Computed values

[vdW-DF-cx] Hf3Si2 (P4/mbm), Pt substituting for Si, 1 in 12: density of states within about 0.4 eV of the Fermi level = 0.707 states/eV per atom
[r2SCAN] AlInScN3 (#156), neutral N self-interstitial (N_i), 48-site supercell: net spin moment of the cell = 1 μB, largest spin moment on one atom = 0.399 μB
[HSE06] Sr3SSe2 (#164), neutral vacancy on the S sublattice (V_S), 24-atom simulation cell, with respect to the elemental phases: formation energy = 5.04 eV
[r2SCAN+SOC] Nb3TiB4 (#25), C substituting for B (C_B) (site 4 of 4), site fraction 1/16: density of states within about 0.4 eV of the Fermi level = 0.238 states/eV per atom
[r2SCAN] (110)-oriented Al2Sr3Ge4 surface (#12), 3.9 Å thick: mean distance to the nearest neighbour = 2.657 Å, distance between the film's outermost nuclei = 3.096 Å, shortest distance between two atoms = 2.429 Å
[PBEsol] HgTe (#154): lattice constant a = 4.511 Å, lattice constant c = 10.16 Å
[r2SCAN+D3(BJ)-ATM] (100)-oriented InCuAg2S4 surface (#82), 14.0 Å thick: density of states within about 0.2 eV of the Fermi level = 0.536 states/eV per atom
[r2SCAN+SOC] Zr6GeSb2 (#157), neutral vacancy on the Sb sublattice (V_Sb), 27-site supercell: density of states within about 0.4 eV of the Fermi level = 0.602 states/eV per atom
[r2SCAN] MgCd5Te6 (P2), neutral Mg interstitial, 24-atom cell, from the pure elements (remark: doubtful): formation energy = 1.88 eV
[r2SCAN+D3(BJ)] MoZrS2Te2 (#8), freestanding sheet, 1L (remark: doubtful): work function = 5.82 eV
[LDA] SnMo3S7Te (#156): density of states within about 0.4 eV of the Fermi level = 0.102 states/eV per atom
[r2SCAN+rVV10] Ni2PdFe6Mn3 (#99), Ge substituting for Ni (Ge_Ni) (next to 8 Fe and 4 Mn), site fraction 1/8: density of states within about 0.4 eV of the Fermi level = 0.601 states/eV per atom, spin polarisation near the Fermi level = -48.82 %, largest spin moment on one atom = 3.606 μB
[r2SCAN+rVV10] (100)-oriented orthorhombic PbCaO3 surface, 11.8 Å thick: electron affinity = 5.54 eV
[PBEsol] (100)-oriented NiPt3La3 surface (#44), 4.0 Å thick: density of states within about 0.2 eV of the Fermi level = 0.938 states/eV per atom
[PBEsol] Pt3RhRu4 (#99): bulk modulus = 312 GPa
[WC] GaTi2C MAX phase (#194): density of states within about 0.4 eV of the Fermi level = 0.393 states/eV per atom